Simulation summary

| Crystal | Symmetry | Case | Theory | Remark | Result | observed |
|---|---|---|---|---|---|---|
| ZnSc2Se4 | Fd-3m | - | an optimally tuned hybrid (PBE-based, with a spin-orbit correction) | - | calculated Eg,dir − Eg,fund (OT hybrid functional) 0.00 eV | - |
| LaGeBO5 | P31 | - | HSE06 hybrid DFT | - | calculated energy band gap 6.13 eV | - |
| Ca12Ag5In | Immm | (011) facet | r2SCAN meta-GGA | - | surface energy σ 0.65 J/m2 | - |
| La6Sn3O2 | Cmmm | - | r2SCAN meta-GGA | the magnetic order is undecided | net magnetic moment μ 0.26 μB/atom | - |
| YAg6Zn6 | Immm | - | r2SCAN meta-GGA | - | modulus of elasticity in shear 30 GPa; Young's modulus 82 GPa | - |
| kagome-staircase Ni3V2O8 | - | (110) facet | RPBE | - | ΔE_H (RPBE) -0.79 eV; ΔE_S (RPBE) 0.44 eV; hydrogen adsorption energy minus sulfur adsorption energy calculated with the RPBE functional -1.22 eV | - |
| SrGe7P10 | P1 | - | HSE06 hybrid DFT | - | calculated energy band gap 1.32 eV | - |
| orthorhombic perovskite SrZrO3 | Pnma | - | r2SCAN meta-GGA | - | crystallographic density Dx 5.42 g/cc; decomposition energy ΔEd (compound minus competing phases) -38 meV/atom; E_coh 6.79 eV per atom | density = 5.52 g/cm³ (theoretical (X-ray) density, alternative report) |